Within BEEF-vdW, Ba2SeSI2 [#5] is found to have a mixing enthalpy with respect to C2/m BaSI and C2/m BaSeI of 9.027 meV/atom.